{"compound": "V_O–H complex with a single H in a-InGaZnO4 (quenched at 3 K/ps)", "system": "H attached to both Ga (1.62 Å) and Zn (1.96 Å), 2.50 Å from the closest O, charge state q = 0", "method": "DFT (r2SCAN)", "remark": "a learned potential made the glass", "Bader charge of the hydrogen atom [e]": -0.46}